DFT results

formula & method & W spin moment [μ_B] \\
\hline
monoclinic tungsten dioxide & MS2 & 0.00 \\